DFT results

La₂Sb₂O₇ (Fd3̄m) | r2SCAN, for the best-conducting or the mean polarisation | first plasmon energy Ep (best-conducting or mean polarisation) 1.12 eV
NbSe5 (Cmcm) | r2SCAN, for the best-conducting or the mean polarisation (remark: above a zero of ε1 at 2.06 eV that is too damped to count) | first plasmon energy Ep (best-conducting or mean polarisation) 7.59 eV
LiGe (P2/m) | r2SCAN, for the best-conducting or the mean polarisation | first plasmon energy Ep (best-conducting or mean polarisation) 15.37 eV
C14H3F4 (P-6) | r2SCAN, for the best-conducting or the mean polarisation | first plasmon energy Ep (best-conducting or mean polarisation) 1.82 eV
KPo₄Te₃ (Pm3̄m) | r2SCAN, for the best-conducting or the mean polarisation | first plasmon energy Ep (best-conducting or mean polarisation) 4.73 eV
C₁₇H₅₀Br (P1) | r2SCAN, for the best-conducting or the mean polarisation (remark: above a zero of ε1 at 0.69 eV that is too damped to count) | first plasmon energy Ep (best-conducting or mean polarisation) 2.39 eV
Li₁₂Ca₂La₂Te₃ (P4/nmm), wavelength: 800, thickness: 10 | PBEsol, for the best-conducting or the mean polarisation | first plasmon energy Ep (best-conducting or mean polarisation) 2.54 eV
CaSc₃O₃N (Pm3̄m) | r2SCAN, for the best-conducting or the mean polarisation | first plasmon energy Ep (best-conducting or mean polarisation) 2.64 eV
Mg₅Hf₉N₁₄ (C2/m) | r2SCAN, for the best-conducting or the mean polarisation | first plasmon energy Ep (best-conducting or mean polarisation) 1.97 eV
Sn₃SbTe₂ (Immm) | r2SCAN+rVV10, for the best-conducting or the mean polarisation (remark: above a zero of ε1 at 1.06 eV that is too damped to count) | first plasmon energy Ep (best-conducting or mean polarisation) 15.08 eV
NbTeS4 (P21/c) | r2SCAN, for the best-conducting or the mean polarisation (remark: above a zero of ε1 at 2.31 eV that is too damped to count) | first plasmon energy Ep (best-conducting or mean polarisation) 20.26 eV
NaCl-type protactinium carbide | r2SCAN+rVV10, for the best-conducting or the mean polarisation (remark: above a zero of ε1 at 1.11 eV that is too damped to count) | first plasmon energy Ep (best-conducting or mean polarisation) 5.46 eV
Hf₂Mo₂C₃ (C2/m) | r2SCAN, for the best-conducting or the mean polarisation (remark: above a zero of ε1 at 1.77 eV that is too damped to count) | first plasmon energy Ep (best-conducting or mean polarisation) 22.72 eV
Ho8Bi3O8Te (C2/m) | r2SCAN, for the best-conducting or the mean polarisation | first plasmon energy Ep (best-conducting or mean polarisation) 1.94 eV
Sm₈Bi₃O₉ (I4̄m2) | r2SCAN, for the best-conducting or the mean polarisation | first plasmon energy Ep (best-conducting or mean polarisation) 2.08 eV
CaNiGa₂ (Cmcm) | r2SCAN+rVV10, for the best-conducting or the mean polarisation (remark: above a zero of ε1 at 2.44 eV that is too damped to count) | first plasmon energy Ep (best-conducting or mean polarisation) 13.70 eV
Li₂Cu₅S₅ (R3̄m) | r2SCAN, for the best-conducting or the mean polarisation | first plasmon energy Ep (best-conducting or mean polarisation) 1.72 eV
Al₂₀Si₄P₁₅ (Pmma), wavelength: 555, thickness: 200 | PBEsol, for the best-conducting or the mean polarisation (remark: above a zero of ε1 at 1.09 eV that is too damped to count) | first plasmon energy Ep (best-conducting or mean polarisation) 16.36 eV
Y2TeI2 (R-3m) | r2SCAN, for the best-conducting or the mean polarisation | first plasmon energy Ep (best-conducting or mean polarisation) 2.41 eV
La-123 (LaBCO) | r2SCAN, for the best-conducting or the mean polarisation (remark: above a zero of ε1 at 0.81 eV that is too damped to count) | first plasmon energy Ep (best-conducting or mean polarisation) 22.35 eV
La₈Mg₂P₃S₆ (P2/m) | r2SCAN+rVV10, for the best-conducting or the mean polarisation | first plasmon energy Ep (best-conducting or mean polarisation) 1.96 eV
Li₄Au₂InSn (P4̄m2) | r2SCAN, for the best-conducting or the mean polarisation | first plasmon energy Ep (best-conducting or mean polarisation) 2.63 eV
ScTiN2 (Fd-3m) | r2SCAN, for the best-conducting or the mean polarisation | first plasmon energy Ep (best-conducting or mean polarisation) 1.90 eV
K₃Ba₂Bi₅O₁₅ (R3̄m) | r2SCAN+rVV10, for the best-conducting or the mean polarisation | first plasmon energy Ep (best-conducting or mean polarisation) 1.57 eV